Simulation summary

SiH₂ on unpassivated, bare W(110), coverage 0.88 per nm², intact | vdW-DF2 (remark: at best metastable, as a reacted form is lower in r2SCAN+rVV10) | length of the shortest adsorbate-to-surface Si-W bond: 2.51 Å